Calculated properties

TASK run on Sc2Se2Te (space group Immm, #71) finished: computed smallest direct gap = 1.963 eV